Simulation summary

According to r²SCAN, an O atom (bonded to 3 In; 3.19 Å from the defect) at an O vacancy holding one H (charge -1; as H on metal; the missing O was bonded to 2 In and 1 Ga; nearest metals In at 1.9 Å, In at 2.5 Å, Ga at 3.1 Å, Ga at 3.7 Å and Ga at 3.8 Å) in InGaZnO4 in the amorphous phase (remark: such values missed their lab check; a learned potential made the glass; it may ionize in a larger cell; metals trap two of the electrons, and in HSE06 such forms are almost never as stable as charge +1; the sign means little, as η is near 1) has an electric quadrupole coupling constant C_Q of the O-17 nucleus of 5.08 MHz and an EFG tensor asymmetry of 0.96.